Calculated properties

At the r2SCAN+rVV10 level, K6I5Br in C2/m shows an electron effective mass of 0.35 m_e.
According to r2SCAN+rVV10, CaBi2S4 in R-3m has an electron effective mass of 0.33 m_e.
At the r2SCAN+rVV10 level, Ag2CdSnSe3S in Cm shows an electron effective mass of 0.08 m_e.
According to r2SCAN+rVV10, C11H7NO2 in P-1 has an electron effective mass of 9.40 m_e.